Simulation summary

According to RPBE on r2SCAN geometries, substitutional tantalum on an palladium site in a-Pd80Si20 (mean over sites) (remark: the same calculation in r2SCAN missed its lab check; a learned potential made the glass; some hops differ from the host atom's; sites were chosen for an easy hop of the host's atom) has a Q − Q_self for the vacancy hop, with Pd as the self-diffusing atom (barrier difference less binding) of 0.37 eV.